Zn₆Cd₂S₇Se (space group P3m1), +1.6% (0001) biaxial strain
functional: Stillinger-Weber (force field)
energy relative to the unstrained cell: 4.927 meV/atom
mean in-plane stress, positive in tension: 2.312 GPa